Computed values

With r2SCAN with semicore states, we obtain for a Zn atom (bonded to 4 O at 1.93 to 2.08 Å) in amorphous InZnO_x (In/Zn = 1/5) (undefected host, quenched structure no. 6) (remark: such values missed their lab check; a learned potential made the glass) a ⁶⁷Zn NQCC (C_Q) of 32.3 MHz.
Calculations on a Zn atom (bonded to 4 O; 3.72 Å from the defect) at interstitial H (charge -1; as a hydroxyl; nearest metals Zn at 2.3 Å, Zn at 2.5 Å, Ga at 2.6 Å, Ga at 2.6 Å and Zn at 2.7 Å) in amorphous In-Ga-Zn oxide (In:Ga:Zn = 1:3:6) with HSE06 on r2SCAN geometries (remark: such values missed their lab check; a learned potential made the glass; it may ionize in a larger cell; metals trap two of the electrons, and in HSE06 such forms are almost never as stable as charge +1) yield a ⁶⁷Zn NQCC (C_Q) of 18.6 MHz.
Calculations on a Zn atom (bonded to 4 O; 2.81 Å from the defect) at an O vacancy (charge +2; the missing O was bonded to 3 In and 1 Zn; nearest metals In at 2.1 Å, In at 2.4 Å, In at 2.7 Å, Zn at 2.8 Å and Zn at 3.4 Å) in amorphous InGaZnO_x (In/Ga/Zn molar ratio 2/1/3) with HSE06 on r2SCAN geometries (remark: such values missed their lab check; a learned potential made the glass; includes a lasting rearrangement of the glass) yield a ⁶⁷Zn NQCC (C_Q) of 20.2 MHz.
Calculations on a Zn atom (bonded to 4 O; to 5 O without the defect; 3.48 Å from the defect) at an O vacancy holding two H (charge 0; as two H on metals; the missing O was bonded to 4 In; nearest metals In at 2.1 Å, In at 2.3 Å, In at 2.4 Å, In at 2.8 Å and Zn at 3.7 Å) in amorphous InZnO_x (In/Zn = 2/1) with r2SCAN meta-GGA (remark: such values missed their lab check; a learned potential made the glass) yield a ⁶⁷Zn NQCC (C_Q) of 30.0 MHz and an asymmetry parameter η of the electric field gradient tensor of 0.19.